Simulation summary

Calculations on Y/Mo co-doped tetragonal HfO2 (P42/nmc) with 12.5% Y and 6.25% Mo on the cation sites (stress-free, one quasi-random Hf26Y4Mo2O64 cell) with r2SCAN+rVV10 (remark: the tetragonal cell is distorted, and is tetragonal only on average) yield an effective coordination number of Y of 7.6, a mean bond length of Y of 2.305 Å, an effective coordination number of Hf of 6.7, a mean bond length of Hf of 2.141 Å, an effective coordination number of Mo of 4.5 and a mean bond length of Mo of 1.833 Å. With r2SCAN+rVV10, we obtain for Y/W co-doped tetragonal ZrO2 (P42/nmc) with 6.25% Y and 3.12% W on the cation sites (stress-free, one quasi-random Zr29Y2WO64 cell) an effective coordination number of Y of 7.8, a mean bond length of Y of 2.310 Å, an effective coordination number of Zr of 6.7, a mean bond length of Zr of 2.156 Å, an effective coordination number of W of 4.2 and a mean bond length of W of 1.831 Å. Calculations on vacancy-compensated Y-doped Hf0.5Zr0.5O2 in the antipolar Pbca structure, 12.5% Y on cation sites, 3.12% V_O on O sites (clamped to the polar phase's (001) plane at -2% biaxial strain, in its own lowest orientation, one quasi-random Hf14Zr14Y4O62 cell) with r2SCAN+rVV10 yield an effective coordination number of Y of 6.7, a mean bond length of Y of 2.279 Å, an effective coordination number of Hf of 6.6, a mean bond length of Hf of 2.121 Å, an effective coordination number of Zr of 6.6 and a mean bond length of Zr of 2.138 Å. With r2SCAN+rVV10, we obtain for vacancy-compensated Y-doped HfO2 in the antipolar Pbca structure, 6.25% Y on cation sites, 1.56% V_O on O sites (clamped to the polar phase's (001) plane at +2% biaxial strain, in its own lowest orientation, one quasi-random Hf30Y2O63 cell) an effective coordination number of Y of 6.9, a mean bond length of Y of 2.302 Å, an effective coordination number of Hf of 6.6, a mean bond length of Hf of 2.140 Å, an effective coordination number of O of 3.4 and a mean bond length of O of 2.145 Å.